{"compound": "cubic zinc hexafluorotitanate", "space_group": "Fm-3m, cubic", "method": "AM05", "bulk modulus [GPa]": 91}
{"compound": "trigonal BaSrTe2O8", "space_group": "P-3m1, trigonal", "method": "SevenNet-0 (machine-learned potential)", "bulk modulus [GPa]": 39}
{"compound": "trigonal Al3GaS4F4", "space_group": "P3m1, trigonal", "method": "rVV10", "bulk modulus [GPa]": 36}
{"compound": "antiperovskite Y3TlC", "space_group": "Pm-3m", "method": "r2SCAN", "bulk modulus [GPa]": 83}